Br1 C1 I1 N1 Y2, two-dimensional structure / DFT-PBE / DOS within ~0.2 eV of E_F 0.180 states/eV per atom
In2 S3 Sb2 Se3 (R3m), at 1 GPa / optB88-vdW / directional harmonic mean hole mass ⟨1/m_h*⟩⁻¹ 0.550 m_e
cubic strontium titanium oxide (Pm-3m) / DFT-r2SCAN (remark: doubtful: it includes the strain energy of another functional's geometry) / energy relative to the P4mm phase -1.72 meV/atom
S3 Se1 Ti1 W1, two-dimensional structure / HSE03 (remark: doubtful: this k-mesh is coarse for a metal) / E_vac − E_F 6.31 eV
wurtzite Si0.5Ge0.5 / DFT-PBEsol / polycrystalline shear modulus in the Voigt-Reuss-Hill approximation 55.95 GPa / polycrystalline Young's modulus (Hill) 136.7 GPa / energy relative to the I-4m2 phase 20.89 meV/atom / Poisson's ratio (Hill) 0.222 / H_V (empirical estimate) 8.448 GPa
ordered Sn1.5Si0.5C (P3m1), -1.2% biaxial strain in the (0001) plane / DFT (LDA) / DOS within ~0.2 eV of E_F 0.273 states/eV per atom
Ba1 Cs2 I6 Sn1 (P4/m), -1% biaxial strain in the (001) plane / DFT-PBEsol / lattice parameter a 8.633 Å / lattice constant c 6.573 Å / theoretical density 4.350 g/cc / mean nearest-neighbour (NN) spacing 3.305 Å / shortest I nearest-neighbour distance 3.089 Å / maximum first-shell I–neighbour separation r_max 3.341 Å
vanadia (V2O5) (P-1), +3% biaxial strain in the (100) plane / PBE+D3(BJ) (remark: doubtful) / directional harmonic mean hole mass ⟨1/m_h*⟩⁻¹ 2.010 m_e
H3 Mn1 Na1 (Pm-3m) / SevenNet-0 (machine-learned potential) (remark: not the ground state) / atomic volume 9.1 Å³/atom
As1 Ca2 H3 O6 (P-62m) / DFT-r2SCAN / ε(0) 26.9
Al2B2N3As (R3m), at 1 GPa / DFT (LDA) / DOS within ~0.2 eV of E_F 0.098 states/eV per atom
C7 Ta4 Ti2 W1 (Cm), -2.4% biaxial strain in the (001) plane / DFT-r2SCAN / lattice parameter a 13.31 Å / length of lattice vector b 3.047 Å / lattice constant c 7.728 Å / theoretical density 12.37 g/cc / mean nearest-neighbour (NN) spacing 2.140 Å / shortest Ta nearest-neighbour distance 2.137 Å